First-principles data

Crystal  Symmetry  Method  Result
orthorhombic TlSmF₄  Pnma, No. 62  DFT-r2SCAN  density 7.60 g/cm³; energy above competing phases -1 meV/atom
rhombohedral Ta₂NbC₂  R-3m, No. 166  DFT-r2SCAN  density 12.43 g/cm³; energy above competing phases 11 meV/atom; cohesive energy 8.17 eV/atom; states at Fermi level 0.27 per eV per atom